| Crystal | Case | Method | Remark | Result |
|---|---|---|---|---|
| Ru(acac)2(CO)2 adsorbed on Al-terminated RuAl(100) | acac: acetylacetonate | detailed balance with unit sticking on optB88-vdW//rev-vdW-DF2 | the same calculation in rev-vdW-DF2 missed its lab check on binding energies | log10 of the desorption rate constant in s⁻¹ (200 °C) -31.3; log10 of the desorption rate constant in s⁻¹ (300 °C) -22.3; log10 of the desorption rate constant in s⁻¹ (400 °C) -15.9 |
| InGaZnO4 in a low-density amorphous state at 4.75 g/cm³ | In atom (neighbours O at 2.05, 2.13 and 2.16 Å; nearest metal Zn at 3.02 Å; 2.11 Å from the defect) with the most spin in its sphere at an O vacancy (charge +1; the missing O was bonded to 2 In and 1 Zn; nearest metals In at 2.1 Å, Zn at 2.4 Å, Zn at 2.8 Å, Zn at 3.7 Å and Ga at 4.0 Å) | r2SCAN meta-GGA | not checked against measurements; a learned potential made the glass; this method's Ga and In couplings were 30 to 70% too small in two measured radicals; the isotropic part lacks core polarization; this form is never the stable one in HSE06 | isotropic ¹¹⁵In hyperfine coupling 6941 MHz; principal ¹¹⁵In hyperfine value (smallest in size) 6843 MHz; principal ¹¹⁵In hyperfine value (middle in size) 6844 MHz; principal ¹¹⁵In hyperfine value (largest in size) 7137 MHz |